ZnGa₄Sb₄Te (No. 160), temperature: 300 / Boltzmann equation in PET-MAD, on a structure that the potential relaxed and DFT didn't / mean phonon thermal conductivity κph at room temperature from the Peierls-Boltzmann equation with a learned interatomic potential: 21.17 W/(m·K) / MLIP-BTE lattice thermal conductivity κL in the best-conducting direction at room temperature: 21.98 W/(m·K) / lowest directional lattice thermal conductivity at room temperature from the Boltzmann transport equation with a machine-learning interatomic potential: 19.55 W/(m·K) / MLIP-based Boltzmann-transport lattice thermal conductivity anisotropy (highest/lowest direction) at room temperature: 1.12 / mean phonon thermal conductivity κph at room temperature for isotopically pure material (Boltzmann transport, machine-learned force field): 21.59 W/(m·K) / mean ratio of phonon linewidth to phonon frequency at room temperature from the Boltzmann equation with MLIP force constants: 0.63 %
α-MnMoO4 (C2/m), double counting: following, bands: pbesol, kelvin: 600, wavelength: 633 / PBEsol+DMFT at 600 K with no U on the anions / paramagnetic band gap in the DMFT optical calculation: 2.7 eV / DMFT-calculated reflectivity R at λ = 633 nm: 15 % / α(633 nm) from DMFT: 0.0 per μm / photon energy at which an insulator's DMFT absorption coefficient reaches 5 μm⁻¹: 2.9 eV / DMFT-calculated solar absorptivity of the insulator at a film thickness of 200 nm: 8 %
Y₄TaN₅ (No. 79) / r2SCAN / lowest principal value of ρe-ph at room temperature from the r2SCAN functional: 24.75 μΩ·cm / ρ_max/ρ_min over crystal directions in r2SCAN: 1.16 / ρph(77 K) from Ziman's formula with r2SCAN: 2.51 μΩ·cm / phonon-limited (1/ρ)(dρ/dT) at room temperature from r2SCAN: 0.439 % per K / electron transport lifetime τtr at room temperature (Drude model, r2SCAN): 8.3 fs / unscreened plasma frequency ωp from the r²SCAN functional: 4.66 eV
Nb₃Rh₇ (No. 65), spin-orbit: if heavy / r2SCAN / line resistivity at 8 nm linewidth and 300 K (square cross-section, r2SCAN with any spin-orbit coupling correction): 23.3 μΩ·cm
Ge₄SeS₃ (No. 2), gap: HSE06, wavelength: 589, thickness: 500 / r²SCAN+rVV10 with independent particles and HSE06's gap, where absorption reaches 1 per μm (remark: 0.44 eV above the gap) / optical absorption edge taken at α = 1 μm⁻¹: 2.06 eV
(041)-oriented EuRhIn₂ surface (No. 63) / r2SCAN / work function Φ: 3.42 eV
silver cyanide (AgCN) (No. 160), (415̄0) slab / r²SCAN+rVV10 / surface formation energy: 0.17 J/m2
MnCoSn₄ (No. 87) / r2SCAN / net spin moment: 0.17 μB/atom